At the LDA level, Pb4TeS3 (space group Pm-3m) (remark: doubtful: the cell and its end members may not have kept one structure) shows a mixing enthalpy with respect to Fm-3m PbTe and Fm-3m PbS of 72.67 meV atom⁻¹.